First-principles data

CsHgSb in P6_3/mmc by revPBE (remark: without LO-TO splitting) -> highest Γ-point phonon frequency 101 1/cm
ordered AlP0.5As0.5 in R3m by PBE+D3(BJ) (remark: without LO-TO splitting) -> highest Γ-point phonon frequency 426 1/cm
hcp Cs by PET-OMAD-S (machine-learned potential) (remark: without LO-TO splitting) -> highest Γ-point phonon frequency 59 1/cm
ordered In0.5Ga0.5Se0.5Te0.5 in Ima2 by MACE-MPA-0 (machine-learned potential) (remark: without LO-TO splitting) -> highest Γ-point phonon frequency 238 1/cm
B2 NiAl, +1% strain applied along the [111] axis by LDA (remark: without LO-TO splitting) -> highest Γ-point phonon frequency 319 1/cm
Ag3AuCl4 in I4/mmm by PET-OMat-S (machine-learned potential) (remark: without LO-TO splitting) -> highest Γ-point phonon frequency 174 1/cm
rock-salt SnSb in Fm-3m by LDA (remark: without LO-TO splitting) -> highest Γ-point phonon frequency 87 1/cm
LaBiAl2O6 in I-42m by SevenNet-0+D3(BJ) (machine-learned potential) (remark: without LO-TO splitting) -> highest Γ-point phonon frequency 744 1/cm